According to PBE0-D3(BJ)/SMD//B3LYP-D4, the aqueous cleavage of the Si-Ge bond of Si(OSiH3)3-GeH3 (a cluster model of SiGe under its native oxide) by HF (explicit solvation by 3 further H2O, 1 mol dm⁻³ etchant, by an associative mechanism) (remark: this method missed its lab check) has a G_rel of the reactant complex (RC) at 25 °C, with the infinitely separated reactants set to zero of 34.7 kJ mol⁻¹, a first transition-state free energy with respect to infinitely separated reactants (silicon–fluorine bond formation and hydrogen transfer, 25 °C) of 65.1 kJ mol⁻¹, a free-energy difference at 25 °C (first intermediate, an adduct, minus separated reactants) of 56.4 kJ mol⁻¹, a free energy of the second transition state (Si–Ge bond breaking) relative to the isolated reactants at 25 °C of 83.2 kJ mol⁻¹ and a relative Gibbs energy of the post-reaction complex (25 °C, separated reactants as zero) of -56.1 kJ mol⁻¹. At the harmonic transition-state theory on optB88-vdW//rev-vdW-DF2 level, the reaction CH2C* → CH2* + C* on Si-terminated HfSi(210) (axes b < c < a) (remark: the same calculation in rev-vdW-DF2 missed its lab check on barriers) shows a log10 of the forward rate constant in s⁻¹ at 200 °C of -8.2, a log10 of the forward rate constant in s⁻¹ at 300 °C of -4.5 and a log10 of the forward rate constant in s⁻¹ at 400 °C of -1.9. According to transition-state theory on optB88-vdW//r²SCAN+rVV10 (no better than guessing on published processes), the initial uptake of MoO2Cl2 after the inhibitor aniline (100 Pa; a layer with a one-molecule gap in each cell wherever it stays) on bare Mo(110) versus 4H-SiC(0001), with one H on each top Si atom (precursor partial pressure 10 Pa) (remark: r2SCAN+rVV10 missed its lab check on sticking probabilities; first steps on ideal surfaces, not a film's selectivity; the limits are for a further step that takes 1 s or no time; this approach missed its lab check on selectivity; uptake on Mo(110) may be too high) has a lower limit of log10 of the uptake rate on Mo(110) over that on H-terminated SiC (400 °C) of 11.0, a lower limit of log10 of the uptake rate on Mo(110) over that on H-terminated SiC (550 °C) of 9.8, a upper limit of log10 of the uptake rate on Mo(110) over that on H-terminated SiC (400 °C) of 12.5 and a upper limit of log10 of the uptake rate on Mo(110) over that on H-terminated SiC (550 °C) of 13.3. At the rev-vdW-DF2 level, the molybdenum (110) surface with adsorbed CO (slab cell with a surface area of 1.12 nm²) (remark: a forced packing, past saturation) shows a WF at 17.8 per nm² of 7.17 eV and an average Bader charge per adsorbate at a coverage of 17.8 nm⁻² of -0.37 e. According to r2SCAN meta-GGA, an O atom (bonded to 2 In and 1 Ga; 3.88 Å from the defect) at interstitial H (charge -1; as a hydroxyl; nearest metals Ga at 2.4 Å, In at 2.5 Å, Zn at 2.6 Å, In at 2.7 Å and Zn at 2.7 Å) in amorphous InGaZnO4 (cooled at 270 K/ps) (remark: not checked against measurements; a learned potential made the glass; it may ionize in a larger cell; metals trap two of the electrons, and in HSE06 such forms are almost never as stable as charge +1; includes a lasting rearrangement of the glass; without the cell's charged background, about 0.2 eV higher per unit of positive charge; with the core hole its sign may differ) has an initial-state O 1s binding energy relative to the average for oxygen in the defect-free film of -0.30 eV and an O 1s binding energy shift in the initial-state approximation, relative to the same atom without the defect of 0.17 eV. According to r²SCAN-D4//ωB97X-D3(BJ), the gas-phase DEA reaction RuI4 + e⁻ → RuI3⁻ + I (remark: not checked against measurements) has a thermodynamic threshold (T = 0 K) of -1.59 eV. At the PW6B95-D3(BJ)//ωB97X-D3(BJ) level, the gas-phase protolysis Ga(CH3)3 + HCl → Ga(CH3)2Cl + CH4 shows a ΔH_rxn at 298 K of -157.0 kJ mol⁻¹. According to HSE06 hybrid DFT, tin atom replacing tellurium in a free-standing 2H-MoTe2 monolayer (remark: such sites, shapes and spins missed their lab check) has a shortest Sn–Mo bond length, charge state -1 of 2.74 Å, a Bader charge of Sn for the defect in charge state -1 of 0.17 e, a M_tot (spin only, q = -2) of 0.0 μB, a shortest Sn–Mo bond length, charge state -2 of 2.86 Å and a Bader charge of Sn for the defect in charge state -2 of 0.08 e. At the transition-state theory on optB88-vdW//r²SCAN+rVV10 level, the reaction [I]* + HfCp(NMe2)3 → NMe2* + [I]Hf(C5H5)(NMe2)2 (HfCp(NMe2)3 = (cyclopentadienyl)tris(dimethylamido)hafnium) at a full inhibitor layer of iodoethane (bound by EtI → C2H5* + I*; 1.7 per nm²) on amorphous HfO2 surface bearing 6.7 OH groups per nm² (cell footprint 1.19 nm², gas pressure set to 10 Pa) (remark: not checked against measurements; from a constrained structure, not a true saddle; one patch of a glass that a learned potential made; other bonds change too; with estimated vibrations) shows a log10 of the net rate per site in s⁻¹ at 150 °C, ignoring competing reactions of -8.0, a log10 of the net rate per site in s⁻¹ at 250 °C, ignoring competing reactions of -7.8 and a log10 of the net rate per site in s⁻¹ at 350 °C, ignoring competing reactions of -7.7. At the r²SCAN+rVV10 with HSE06 band edges level, an interstitial F atom in tungstenite (tungsten disulfide) (P6_3/mmc) (chemical potentials referenced to the elemental phases) (remark: a lower state may be missing; not checked against measurements) shows a ΔH_f (E_F = E_VBM + E_g/2) of -1.04 eV and a thermodynamically stable charge state at E_F = E_VBM + E_g/2 of -1 e. At the r²SCAN-D4//ωB97X-D3(BJ) level, gaseous MoCl2Br3 (name: tribromodichloromolybdenum) (remark: not checked against measurements; a ground state's spin is unsure) shows an adiabatic ionization energy of 8.61 eV. At the r²SCAN+rVV10 level, Y-doped zinc-blende GaN (16.7% of cations replaced) (no applied stress, one SQS realization with cell contents Ga40Y8N48) shows a volume/cation of 24.54 Å^3. At the HSE06 hybrid DFT level, P on Si's site in Si2N2O (Cmc21) (charge -2, spin 1/2, about C1 symmetry, nucleus: P with 1 O at 1.63 Å and 1 N at 1.76 Å, part of the defect and with the most spin) (remark: this charge is never the stable one; the isotropic part lacks core polarization) shows a ³¹P Fermi contact hyperfine constant of 272 MHz and an axial hyperfine parameter b of phosphorus-31 (with A∥ = a + 2b) of 300 MHz. According to r²SCAN ΔSCF on HSE06 geometries, an O atom (bonded to 1 Al at 1.78 Å and 1 Ga at 1.85 Å with an angle of 121°; 0.9 Å into the amorphous Al2O3 from the interface at the Ga face (0001) of GaN) in a stack of Al2O3 on GaN(0001) (remark: atoms' shifts narrowly missed their lab check; one small model of the interface; the glass has partly ordered) has a ΔBE(O 1s) vs. the amorphous Al2O3 interior mean of -1.48 eV. According to r²SCAN+rVV10//rev-vdW-DF2, the reaction IrF* → Ir* + F* on Ir(211) precovered with 5.5 F per nm² (slab cell with a surface area of 1.09 nm²) (remark: the same calculation in rev-vdW-DF2 missed its lab check on clean surfaces' barriers; the barrier may be too high, as the path starts above the reactants' lowest state) has an activation energy from the adsorbed reactant of 1.20 eV and a transition-state energy relative to that on the clean surface, both referenced to the gas phase of 1.20 eV. At the transition-state theory on r²SCAN+rVV10 level, the reaction Mo(NtBu)2(NMe2)2 → Mo(NtBu)(NMe2)2* + NtBu* (Mo(NtBu)2(NMe2)2 = bis(tert-butylimido)bis(dimethylamido)molybdenum) at a full inhibitor layer of butylphosphonic acid (bound by BuPO3H2 → PC4H10O3* + ½ H2; 5.4 per nm²) on bare W(110) (1.48 nm² cell, gas at 10 Pa) (remark: not checked against measurements; a structure isn't fully relaxed; a surface atom is drawn up, over an unknown barrier; from a constrained structure, not a true saddle; its electronic state is in doubt; the inhibitors move aside, over an unknown barrier; the top may be a constrained point on the way into the layer; with estimated vibrations) shows a log10 of the pre-exponential factor for the reaction from the adsorbed state in s⁻¹ at 250 °C of 9.3 and a log10(k/s⁻¹) from the adsorbed state at 250 °C of -97.2. At the transition-state theory on r²SCAN+rVV10 level, the reaction HfCp(NMe2)3 → C11H22HfN3* + H* (by C-H scission; HfCp(NMe2)3 = (cyclopentadienyl)tris(dimethylamido)hafnium) at a full inhibitor layer of HCOOH (bound by HCOOH → CHO2* + ½ H2; 6.7 per nm²) on clean Cu(111) (cell footprint 1.48 nm², gas pressure set to 10 Pa) (remark: not checked against measurements; an unconfirmed saddle; assumes that the H is carried off; the inhibitors move aside, over an unknown barrier; with estimated vibrations) shows a log10 of the net rate per site in s⁻¹ at 150 °C, ignoring competing reactions of 1.6, a log10 of the net rate per site in s⁻¹ at 250 °C, ignoring competing reactions of 0.8 and a log10 of the net rate per site in s⁻¹ at 350 °C, ignoring competing reactions of 0.3. According to r2SCAN meta-GGA, an O atom (bonded to 4 Zn; 2.90 Å from the defect) at an O vacancy (charge 0; the missing O was bonded to 1 In and 3 Zn; nearest metals Zn at 1.6 Å, Zn at 1.7 Å, In at 2.2 Å, Zn at 2.6 Å and Zn at 3.1 Å) in amorphous indium-zinc oxide (1:5 In:Zn) (remark: such values missed their lab check; a learned potential made the glass) has a ¹⁷O quadrupole coupling constant (C_Q) of -2.10 MHz and an EFG asymmetry parameter η of 0.85. According to harmonic transition-state theory on r²SCAN+rVV10//rev-vdW-DF2, surface dissociation of SiH* to H* + Si* on Rh(211) precovered by silicon (20.6 atoms nm⁻²) (slab cell with a surface area of 1.07 nm²) (remark: the same calculation in rev-vdW-DF2 missed its lab check on clean surfaces' barriers; the surface itself rearranges; the layer rearranges into a lower form than its reference; an adsorbed state may be short-lived; the layer has a lower arrangement that the search missed; the barrier may be too high, as the path starts above the reactants' lowest state; counts from the reactant's rearranged layer; the top may be too high, as its layer is in a higher form than the reactant's; a lower path, on which other bonds change too, may exist; the slab's lower magnetic state isn't used) has a 300 °C reverse rate constant per site at unit coverages, log10(k/s⁻¹) of 4.6. According to r²SCAN with HSE06 band edges, substitutional In in cubic diamond (carbon) (remark: not converged with the cell's size; such peaks were too low in GaN; this method missed its lab check on levels) has a peak emission energy E_em for electron capture at charge 0 (if radiative) of 3.30 eV. At the ωB97X-D3(BJ) level, the reactant complex (RC) of the silylation ScBr3(g) + SiH4(g) → Sc(SiH3)Br2(g) + HBr(g) (2S+1 = 1) shows a relative entropy at 298 K and 1 bar (vs. separated reactants) of -111.3 J/(mol K), an internuclear distance R(Sc–H) of the additional bond between the two reactant fragments of 2.08 Å, a MBO(Sc–H) for the additional bond between reactants 1 and 2 of 0.24 and a net Hirshfeld charge on the first reactant moiety of -0.18 e. At the ωB97M-V without VV10//ωB97X-D3(BJ) level, gaseous GaH2(NEt2) (name: (diethylamido)dihydridogallium) shows a dipole moment μ of 0.80 D. At the r²SCAN+rVV10 level, one Mo atom on free-standing monolayer 1T-TiS2 with one S vacancy in the upper face (where it lands from below) shows a Bader effective charge of Mo, positive for electron loss of 0.61 e, a nearest-neighbour Mo–S distance of 2.26 Å and a nearest-neighbour Mo–Ti distance of 2.73 Å. According to harmonic transition-state theory on r²SCAN+rVV10//rev-vdW-DF2, cleavage of hydrogen from surface-bound CH3CH2CH2, with CH3CH2CH and H both staying adsorbed, on θ-CuAl2(001) terminated by aluminum (remark: the same calculation in rev-vdW-DF2 missed its lab check on barriers) has a log10 of the forward rate constant in s⁻¹ at 200 °C of -0.5, a log10 of the forward rate constant in s⁻¹ at 300 °C of 1.8, a log10 of the forward rate constant in s⁻¹ at 400 °C of 3.4 and a 300 °C reverse rate constant per site at unit coverages, log10(k/s⁻¹) of 0.4.